DFT results

Formula  Symmetry  Case  Functional  Remark  Result  expt.
AuCuSn<sub>2</sub>  P-3m1  -  PET-OMat-S (machine-learned potential)  -  G<sub>Hill</sub> 22.98 GPa; Hill Young's modulus E<sub>H</sub> 62.12 GPa; elastic stiffness c11 92.99 GPa; elastic stiffness c12 60.28 GPa; elastic stiffness c13 50.40 GPa; elastic stiffness c33 122.8 GPa  -
In<sub>3</sub>Ga<sub>2</sub>AlAs<sub>6</sub>  C2  -  PET-OMat-S (machine-learned potential)  -  G<sub>Hill</sub> 29.90 GPa; Hill Young's modulus E<sub>H</sub> 75.62 GPa  -
CrMnO<sub>4</sub>  Cmmm  at 15 GPa  revPBE  -  net magnetic moment μ 0.15 μB per atom  Mn0.5Cr0.5O2 (alloy, orthorhombically distorted rutile, CaCl2 type, Pnnm) at ambient pressure: saturation moment per atom = 0.107 μB
Pt<sub>4</sub>GeSi  C2/m  -  MACE-MPA-0 (machine-learned potential)  doubtful  formation energy from the elements -0.56 eV per atom  -
TaSiC2  P3m1  +3% biaxial strain in the (0001) plane  MACE-MPA-0 (machine-learned potential)  -  cell volume per atom 12.9 Å³/atom  -
CoNi<sub>3</sub>O<sub>4</sub>  Cmmm  +3% uniaxial strain along [001]  AM05  -  mean density of states in a window of roughly ±0.2 eV centred on E<sub>F</sub> 1.468 states/eV per atom; spin polarization near the Fermi level -53.88 %; largest local magnetic moment (spin contribution) 2.476 μB  -
PtIn<sub>4</sub>  Im-3m  -  SevenNet-0 (machine-learned potential)  without LO-TO splitting  ω<sub>max</sub>(Γ) 173 cm^-1  -
TaVS5  Pm  at 0.5 GPa  GGA-PBE  -  net magnetic moment μ 0.03 μB per atom  -
HgZn<sub>4</sub>Se<sub>4</sub>Te  Imm2  -  PBEsol+D3  -  cell volume per atom 24.5 Å³/atom  -
SnSi<sub>5</sub>C<sub>4</sub>Ge<sub>2</sub>  Cm  +2.25% biaxial strain in the (010) plane, other dimensions held  r²SCAN  -  mean nearest-neighbor separation 2.052 Å; minimum distance from Si to its nearest neighbors 1.884 Å; longest Si bond length in the first coordination shell 2.306 Å  -
LiFeVF<sub>6</sub>  P4<sub>2</sub>nm  -  PBE+U  -  cell parameter a 4.749 Å; c-axis lattice parameter 9.506 Å  -
ZrN  P6<sub>3</sub>/mmc  started as P63/mmc  GGA-PBEsol  -  mean density of states in a window of roughly ±0.2 eV centred on E<sub>F</sub> 0.261 states/eV per atom; energy relative to the rock-salt phase 48.33 meV atom⁻¹  -